hawleyite (cadmium sulfide) was studied in PBEsol, where its cell parameter a equals 5.834 Å, its theoretical density equals 4.832 g/cc, its nearest-neighbor distance averaged over all atoms equals 2.526 Å and its average distance between Cd and its 4 nearest neighbours equals 2.526 Å. Experimentally, it has a = 5.83 Å (zincblende, 300 K) and a density of 4.82 g/cm³ (cubic). Within PET-OMat-S (machine-learned potential), Al2GaB3N6 (#8) is found to have a polycrystalline longitudinal sound velocity of 10.35 km s⁻¹, an isotropic aggregate VS of 5.908 km s⁻¹ and a θD^el of 958.3 K. Cu2NCl (#5) was studied in PBEsol, where its mean Fermi velocity ⟨vF⟩ equals 2.260 10⁵ m/s. Within PBEsol, the (0001) surface of Mn3Ir (P63/mmc) (4.0 Å film) (remark: doubtful) is found to have an E_vac − EF of 5.2 eV.